First-principles data

Crystal & Space group & Case & Functional & Calculated gap between filled and empty levels [eV] \\
\hline
Sn2Pt2SbS7 & Cm & close pair & DFT (PBE) & 0.153 \\